La8Ge5Se (I-4) by DFT (r2SCAN) -> energy of formation -1.1 eV/atom